DFT results

Compound & Space group & System & Functional & Remark & Result \\
\hline
ordered BaSi$_{1.25}$Ge$_{0.75}$ & R3, No. 146 & - & sX-LDA & doubtful: it includes the strain energy of another functional's geometry & energy of mixing from BaSi2 and BaGe2 in the P4332 structure 7.618 meV/atom \\
Zr6Al2P & P-62m & (10-10) surface, 13.0 Å film & DFT-LDA & doubtful: it includes the strain energy of another functional's geometry & surface energy 2.0 J/m² \\
MnCs$_{2}$F$_{2}$Cl$_{4}$ & I4/mmm, No. 139 & - & r²SCAN & - & lattice constant a 6.941 Å; lattice constant c 10.38 Å \\
calcium tin bismuth antimonide Ca$_{2}$Sn$_{4}$BiSb$_{3}$ & Pm, No. 6 & - & GGA-PBEsol & - & volume 27 Å³ per atom \\